First-principles data

According to r2SCAN meta-GGA, Mn3S4 (Fd-3m) has a ⟨q_Bader⟩(Mn) of 1.31 e and a ⟨q_Bader⟩(S) of -0.99 e.
At the r2SCAN meta-GGA level, CuAu8Sn2 (Immm) shows a volume of 19 Å³/atom.
According to r2SCAN meta-GGA, La2RuAgGa (P21/m) has a DOS at the Fermi level of 0.60 per eV per atom.
At the r2SCAN+U+rVV10 level, C2H8N2O7V2Zn2 (P21) shows an elastic stiffness C46 of 3.6 GPa.